Calculations on zinc bismuth iodide (Zn₃BiI₃) (Pm) with r2SCAN yield a calculated band-gap energy of 0.7 eV.

With HLE17, we obtain for Ba2LaRuO6 (R-3) (-0.75% biaxial strain in the (0001) plane) (remark: not the ground state) a calculated band-gap energy of 1.3 eV.